Computed values

As<sub>5</sub>SbSe<sub>2</sub>Te<sub>7</sub> [P3m1], substitutional S on the Se site (3-fold site), 1 in every 6 substituted by DFT-PBEsol → lattice constant a 4.010 Å, lattice constant c 28.56 Å, mean distance from the doped site to its 3 nearest neighbours 2.561 Å, change in volume per atom -0.424 %
ScSnSbTe<sub>4</sub> [R3m], 2D sheet, 1 monolayer by PET-MAD-S 1.6 (machine-learned potential) (remark: doubtful: it includes the strain energy of another functional's geometry) → formation energy -0.61 eV per atom
BiSbSn<sub>2</sub>O<sub>7</sub> [Imma] by BLYP → hole mass (harmonic mean over directions) 2.322 m_e
Pt2GeSi [Pmc21], (010) surface, 6.0 Å film by DFT-PBE (remark: doubtful: it includes the strain energy of another functional's geometry) → surface energy 1.69 J/m²
C<sub>3</sub>Si<sub>5</sub> [R3m] by WC → density of states within about 0.2 eV of the Fermi level 0.188 states/eV per atom
TiSiC<sub>2</sub> [P3m1], (11-20) face, film 4.9 angstroms in thickness by HSEsol → calculated smallest direct gap 1.298 eV
CSi<sub>3</sub> [P3m1], (11-20) face, film 6.7 angstroms in thickness by DFT-PBE → electron affinity 4.43 eV
InCu3O2 [R-3m], (0001) surface, 13.1 Å film by RPBE → electron affinity 3.72 eV